Cu [Fm-3m, cubic], pair of substitutional Mo and P atoms on the Cu sublattice, 108-site supercell, 3.58 Å apart, on lattice sites 3.57 Å apart, sharing 4 host neighbours
functional: r2SCAN
remark: this method missed its lab check on indium's pairs in Cu and Ag
binding energy (positive if they attract): -0.133 eV

Bi/1T-HfSe2 monolayer with one upper-face Se monovacancy (one Bi atom, no substrate)
functional: rev-vdW-DF2 on r2SCAN+rVV10 geometries
remark: the same calculation in r2SCAN+rVV10 missed its lab check; may not be converged
binding energy (at its deepest site, against the free atom, positive if bound): 2.96 eV
energy relative to the free atom (at the transition state for passing through): 0.87 eV
energy relative to an adatom on the pristine sheet (at its deepest site): -2.41 eV
energy relative to an adatom on the pristine sheet (at the transition state for passing through): 1.41 eV

Sc adatom on suspended graphene containing a divacancy (DV)
functional: r2SCAN+rVV10
remark: this method missed its lab check
binding energy (at its deepest site, against the free atom, positive if bound): 5.89 eV
energy relative to the free atom (at the transition state for passing through): -4.81 eV
energy relative to bulk Sc (at its deepest site): -1.69 eV
energy relative to bulk Sc (at the transition state for passing through): -0.61 eV
energy relative to an adatom on the pristine sheet (at its deepest site): -4.33 eV
energy relative to an adatom on the pristine sheet (at the transition state for passing through): -3.25 eV

single Mg atom on free-standing monolayer 1H-TaS2 with one S of the top layer substituted by O
functional: r2SCAN+rVV10 on rev-vdW-DF2 geometries
remark: this method missed its lab check; noisy, as this method makes the sheet falsely magnetic
binding energy (at its deepest site, against the free atom, positive if bound): 3.19 eV
energy relative to the free atom (at the transition state for passing through): 0.62 eV
energy relative to an adatom on the pristine sheet (at its deepest site): -0.52 eV
energy relative to an adatom on the pristine sheet (at the transition state for passing through): 3.29 eV

Fe adatom on free-standing graphene with a hexavacancy (one six-membered ring missing) whose 6 rim atoms are replaced by O
functional: rev-vdW-DF2 on r2SCAN+rVV10 geometries
remark: the same calculation in r2SCAN+rVV10 missed its lab check
binding energy (at its deepest site, against the free atom, positive if bound): 1.08 eV
energy relative to an adatom on the pristine sheet (at its deepest site): -0.53 eV

lone yttrium atom on a free-standing one-layer 1H-MoS2 membrane with one missing S atom in the top face
functional: RPBE on r2SCAN+rVV10 geometries
remark: the same calculation in r2SCAN+rVV10 missed its lab check
binding energy (at its deepest site, against the free atom, positive if bound): 4.92 eV
energy relative to the free atom (at the transition state for passing through): 2.12 eV
energy relative to an adatom on the pristine sheet (at its deepest site): -3.12 eV
energy relative to an adatom on the pristine sheet (at the transition state for passing through): 3.91 eV

one Cu atom on free-standing monolayer 1H-MoS2 with O in place of one S of the upper face
functional: rev-vdW-DF2 on r2SCAN+rVV10 geometries
remark: the same calculation in r2SCAN+rVV10 missed its lab check
binding energy (at its deepest site, against the free atom, positive if bound): 1.34 eV
energy relative to the free atom (at the transition state for passing through): 3.13 eV
energy relative to an adatom on the pristine sheet (at its deepest site): 0.02 eV
energy relative to an adatom on the pristine sheet (at the transition state for passing through): 4.48 eV

Cs adatom on substrate-free graphene with a 5/7-ring tilt grain boundary of misorientation 21.8°
functional: rev-vdW-DF2 on r2SCAN+rVV10 geometries
remark: the same calculation in r2SCAN+rVV10 missed its lab check
binding energy (at its deepest site, against the free atom, positive if bound): 2.01 eV
energy relative to the free atom (at the transition state for passing through): 13.44 eV
energy relative to an adatom on the pristine sheet (at its deepest site): -0.48 eV
energy relative to an adatom on the pristine sheet (at the transition state for passing through): 14.97 eV

one Sb atom on free-standing monolayer 1H-MoS2 with O in place of both S atoms of one column
functional: r2SCAN+rVV10
remark: this method missed its lab check
binding energy (at its deepest site, against the free atom, positive if bound): 0.35 eV
energy relative to bulk Sb (at its deepest site): 2.44 eV
energy relative to an adatom on the pristine sheet (at its deepest site): -0.07 eV

isolated Au atom on a suspended pristine 1H-WSe2 monolayer
functional: HSE06+rVV10 on r2SCAN+rVV10 geometries
remark: the same calculation in r2SCAN+rVV10 missed its lab check
binding energy (at its deepest site, against the free atom, positive if bound): 0.81 eV
energy relative to the free atom (at the transition state for passing through): 3.37 eV

one Au atom on free-standing monolayer 1H-MoS2 with O in place of both S atoms of one column
functional: r2SCAN+rVV10
remark: this method missed its lab check; a site away from the opening is lower
binding energy (at its deepest site, against the free atom, positive if bound): 0.94 eV
energy relative to bulk Au (at its deepest site): 2.87 eV
energy relative to an adatom on the pristine sheet (at its deepest site): 0.10 eV

one Ni atom on free-standing monolayer 1T-PtSe2 with one Se vacancy in the upper face
functional: HSE06+rVV10 on r2SCAN+rVV10 geometries
remark: the same calculation in r2SCAN+rVV10 missed its lab check
binding energy (at its deepest site, against the free atom, positive if bound): 4.01 eV
energy relative to the free atom (at the transition state for passing through): -2.74 eV

single Al atom on free-standing monolayer 1H-MoTe2 with one Te of the top layer substituted by O
functional: HSE06+rVV10 on r2SCAN+rVV10 geometries
remark: the same calculation in r2SCAN+rVV10 missed its lab check
binding energy (at its deepest site, against the free atom, positive if bound): 3.04 eV
energy relative to the free atom (at the transition state for passing through): -0.47 eV
energy relative to an adatom on the pristine sheet (at its deepest site): -1.29 eV
energy relative to an adatom on the pristine sheet (at the transition state for passing through): 1.28 eV

isolated Ru atom on suspended defect-free single-layer 2H-MoS2, strained 6% biaxially in tension
functional: HSE06+rVV10 on r2SCAN+rVV10 geometries
remark: the same calculation in r2SCAN+rVV10 missed its lab check
binding energy (at its deepest site, against the free atom, positive if bound): 4.42 eV

single C atom on free-standing nanoporous graphene (one hexagon of six C atoms removed, 6 pore-edge atoms substituted by N)
functional: rev-vdW-DF2 on r2SCAN+rVV10 geometries
remark: barely checked against measurements
binding energy (at its deepest site, against the free atom, positive if bound): 4.42 eV

Sc/h-BN (one Sc atom, pristine unsupported monolayer)
functional: rev-vdW-DF2 on r2SCAN+rVV10 geometries
remark: the same calculation in r2SCAN+rVV10 missed its lab check
binding energy (at its deepest site, against the free atom, positive if bound): 0.53 eV
energy relative to the free atom (at the transition state for passing through): 4.43 eV